DFT results

| formula | system | theory | remark | mean W 4f binding energy minus its electrode-interior mean in the initial-state picture [eV] | W 4f ΔBE (initial state, min) vs. the electrode-interior average [eV] | maximum W 4f initial-state CLS with respect to the average line position in the electrode interior [eV] |
|---|---|---|---|---|---|---|
| W(110)/amorphous HfO₂/W(110) with an excess of 6.2 O atoms nm⁻² | model's 4 W atoms bonded to four W and three O in the electrode in a stack | PBEsol on r2SCAN geometries | atoms' shifts narrowly missed their lab check; one small model of the interface; the stack has a lower, rebuilt form | 0.81 | 0.78 | 0.86 |
| W(001)/o-Hf₀.₅Zr₀.₅O₂/W(001) capacitor | model's 4 W atoms bonded to twelve W in the electrode in a stack | PBEsol on r2SCAN geometries | atoms' shifts narrowly missed their lab check; one small model of the interface | -0.07 | -0.14 | -0.02 |